DFT results

compound; space group; system; theory; remark; result
MgSc3Fe2; P4/mmm; -; PBEsol; without LO-TO splitting; highest zone-center phonon frequency 299 cm⁻¹
ordered In0.75Al0.25N; Pm; B substitutional on Al (site 1 of 2), sublattice concentration 1/4; r2SCAN; -; "lattice constant a 5.487 Å; lattice constant b 3.456 Å; lattice constant c 11.85 Å; mean distance from the doped site to its 4 nearest neighbours 1.857 Å; change in volume per atom -0.878 %"
Sr2AlBiO6 (strontium aluminum bismuth oxide); I4/m; (100)-oriented surface, 8.3 Å slab; LDA; -; ionization potential 5.71 eV
intermetallic La3Rh7Au2; C2/m; neutral Rh monovacancy (7-fold site), 36-atom supercell, referenced to the pure elements; PBEsol; -; formation energy 1.46 eV
Ca3Hg2P4; C2/m; -; PET-OMAD-S (machine-learned potential); -; volume 21.3 Å³ per atom
intermetallic MgPd2Cu; P4/mmm; Co substitutional on Pd, sublattice concentration 1/16; PBEsol; doubtful: it relaxed to a cell whose proportions differ from the given one's by over 8%; "density of states within about 0.4 eV of the Fermi level 0.374 states/eV per atom; spin polarisation near the Fermi level -26.93 %; net spin moment of the cell 0.736 μB; largest spin moment on one atom 1.028 μB"
ordered SrSbO2Br0.5Cl0.5; Pm; -; HSE03; -; calculated band gap 4.19 eV
ordered Sc2Zn3Si0.5Ge0.5; Fmm2; -; vdW-DF3-opt2; -; density of states within about 0.4 eV of the Fermi level 0.556 states/eV per atom
BaCo2Ga5; Immm; (010) surface, 10.3 Å film; HSE06; doubtful; density of states within about 0.2 eV of the Fermi level 0.299 states/eV per atom
intermetallic Zr4PdAg; P4/mmm; neutral Zr monovacancy (12-fold site), 24 atoms/cell; r2SCAN; -; density of states within about 0.4 eV of the Fermi level 0.796 states/eV per atom
ordered Ba0.75Sr0.25SbH; P1; -; PET-OMat-S (machine-learned potential); -; elastic Debye temperature 186.0 K
intermetallic Ti2Ta5(100) surface; I4/mmm; 8.2 Å slab; EAM (force field); -; surface energy 2.09 J/m²